DFT results

## ZrCuSiP (P4/nmm), (100) surface, 3.6 Å film
PBEsol results
surface energy: 1.82 J/m²

## (112̄0) trigonal Li₂BaSrBi₂ surface (P3̄m1), 9.9 Å film
r2SCAN+SOC results
remark: doubtful: it includes the strain energy of another functional's geometry
surface energy: 0.57 J/m²

## In4N3As (P3m1), (11-20) surface, 5.5 Å film
N12 results
remark: doubtful: it includes the strain energy of another functional's geometry
surface energy: 0.73 J/m²

## (110) orthorhombic Tl₂Cu₂SnSe₄ surface (Fmm2), 12.0 Å film
SevenNet-0 (machine-learned potential) results
surface energy: 0.08 J/m²

## (112̄0) rhombohedral Zr₆InC surface (R3̄), 4.3 Å film
PET-OMAD-S (machine-learned potential) results
surface energy: 1.59 J/m²

## (010) orthorhombic ScZr₂P surface (Cmcm), 10.4 Å film
PET-MAD-S 1.6 (machine-learned potential) results
surface energy: 1.56 J/m²

## (001) orthorhombic Ti₅Ir₆Zn surface (Immm), 6.2 Å film
PET-OMat-S (machine-learned potential) results
surface energy: 2.35 J/m²

## (100) orthorhombic BaLaSi₂ surface (Cmcm), 4.6 Å film
PET-MAD-S 1.6 (machine-learned potential) results
surface energy: 0.95 J/m²

## (101̄0) rhombohedral CaPd₄Ga₂Al surface (R3̄m), 3.7 Å film
PBEsol results
surface energy: 1.32 J/m²

## HfIrIn (P-62m), (10-10) surface, 22.1 Å film
r2SCAN results
surface energy: 1.90 J/m²

## (010) orthorhombic NpPt surface (Cmcm), 15.4 Å film
PET-OMat-S (machine-learned potential) results
surface energy: 0.86 J/m²

## (110) cubic VWMoRu surface (F4̄3m), 10.8 Å film
MS1 results
remark: doubtful: it includes the strain energy of another functional's geometry
surface energy: 2.97 J/m²

## (100) tetragonal CaZn₂AlSi surface (I4̄m2), 4.0 Å film
HSE06 results
remark: doubtful: it includes the strain energy of another functional's geometry
surface energy: 0.90 J/m²

## (112̄0) rhombohedral AgCu₃ surface (R3̄m), 6.6 Å film
EAM (force field) results
surface energy: 1.15 J/m²

## (001) monoclinic MoInO₄ surface (P2₁/c), 7.3 Å film
PBEsol results
surface energy: 0.40 J/m²

## (0001) hexagonal RhCu₃Ga₃ surface (P6₃/m), 6.2 Å film
PBEsol results
surface energy: 1.24 J/m²